When PdGe3Te4 [Imm2, orthorhombic] is calculated with r2SCAN+rVV10, the electrons per atom (filled shells, Pd 4d) is 9.3, the band centre from the Fermi level (filled shells, Pd 4d) is -2.79 eV, the electrons per atom (filled shells, Ge 4s) is 1.8, the band centre from the Fermi level (filled shells, Ge 4s) is -7.71 eV, the electrons per atom (filled shells, Ge 4p) is 2.3 and the electrons per atom (filled shells, Te 5s) is 1.8.
We ran r2SCAN+U on copper selenite [P-1, triclinic] and found that its electrons per atom (filled shells, Cu 3d) is 9.2, its band centre from the valence band top (filled shells, Cu 3d) is -3.48 eV, its electrons per atom (filled shells, Se 4p) is 2.1, its band centre from the valence band top (filled shells, Se 4p) is -5.06 eV, its electrons per atom (filled shells, O 2p) is 5.0 and its band centre from the valence band top (filled shells, O 2p) is -3.23 eV.
We ran r2SCAN+rVV10 on Y8PTe4S3 [R-3m, rhombohedral] and found that its electrons per atom (filled shells, Y 4d) is 2.2, its electrons per atom (filled shells, P 3p) is 3.9, its band centre from the Fermi level (filled shells, P 3p) is -3.63 eV, its electrons per atom (filled shells, Te 5s) is 1.6, its band centre from the Fermi level (filled shells, Te 5s) is -12.45 eV and its electrons per atom (filled shells, Te 5p) is 4.6.
When Sc2Ni2In [Cmmm] is calculated with DFT-r2SCAN, the electrons per atom (filled shells, Sc 3d) is 1.9, the band centre from the Fermi level (filled shells, Sc 3d) is -2.12 eV, the electrons per atom (filled shells, Ni 3d) is 8.9, the band centre from the Fermi level (filled shells, Ni 3d) is -2.07 eV, the electrons per atom (filled shells, In 5s) is 1.2 and the band centre from the Fermi level (filled shells, In 5s) is -5.83 eV.
We ran r2SCAN+rVV10 on C8H2I3NO4Pb [P31] and found that its electrons per atom (filled shells, I 5p) is 4.9 and its band centre from the valence band top (filled shells, I 5p) is -2.33 eV.
We ran r2SCAN+U on LiNpCl5 [C2/c, monoclinic] and found that its electrons per atom (filled shells, Np 6d) is 2.1, its electrons per atom (filled shells, Np 5f) is 3.8, its band centre from the valence band top (filled shells, Np 5f) is -0.98 eV, its electrons per atom (filled shells, Cl 3p) is 5.4 and its band centre from the valence band top (filled shells, Cl 3p) is -1.65 eV.
We ran DFT-r2SCAN on Bi2W2O9 [Pbcn, orthorhombic] and found that its electrons per atom (filled shells, O 2p) is 4.9 and its band centre from the valence band top (filled shells, O 2p) is -2.65 eV.
When CoSnTeO6 [P-31c, trigonal] is calculated with r2SCAN+U, the electrons per atom (filled shells, Co 3d) is 7.1, the band centre from the valence band top (filled shells, Co 3d) is -2.28 eV, the electrons per atom (filled shells, Sn 5s) is 0.6, the band centre from the valence band top (filled shells, Sn 5s) is -6.64 eV, the electrons per atom (filled shells, Sn 5p) is 0.9 and the band centre from the valence band top (filled shells, Sn 5p) is -4.23 eV.
When Cu2Cr3TiSe8 [R-3m, rhombohedral] is calculated with DFT-r2SCAN, the electrons per atom (filled shells, Se 4p) is 4.6 and the band centre from the Fermi level (filled shells, Se 4p) is -3.10 eV.
When Cs3Ru2OCl10 [I4/mmm] is calculated with r2SCAN+rVV10, the electrons per atom (filled shells, Cs 5p) is 6.0, the band centre from the Fermi level (filled shells, Cs 5p) is -6.74 eV, the electrons per atom (filled shells, Ru 4d) is 6.1, the band centre from the Fermi level (filled shells, Ru 4d) is -3.82 eV, the electrons per atom (filled shells, O 2p) is 4.5 and the band centre from the Fermi level (filled shells, O 2p) is -5.37 eV.
When CaIn2As [Amm2, orthorhombic] is calculated with r2SCAN+rVV10, the electrons per atom (filled shells, In 5s) is 1.3, the band centre from the Fermi level (filled shells, In 5s) is -5.18 eV, the electrons per atom (filled shells, In 5p) is 1.9, the electrons per atom (filled shells, As 4s) is 1.7, the band centre from the Fermi level (filled shells, As 4s) is -10.77 eV and the electrons per atom (filled shells, As 4p) is 4.2.
We ran DFT-r2SCAN on elpasolite Cs2NaBiF6 and found that its electrons per atom (filled shells, Cs 5p) is 5.9, its band centre from the valence band top (filled shells, Cs 5p) is -6.08 eV, its electrons per atom (filled shells, Bi 6s) is 1.8, its band centre from the valence band top (filled shells, Bi 6s) is -7.18 eV, its electrons per atom (filled shells, Bi 6p) is 1.0 and its band centre from the valence band top (filled shells, Bi 6p) is -3.88 eV.